Simulation summary

Calculations on orthorhombic In3Sn in Cmmm with revPBE yield an average DOS within approximately ±0.4 eV of the Fermi level of 0.475 states/eV per atom.
Calculations on the (10-10) surface of 2H-SiC in P63mc (5.3 Å film, hydrogen-capped) with PET-OMAD-S (machine-learned potential) yield a surface energy referenced to the bulk and molecular H2 of -0.023 J/m2.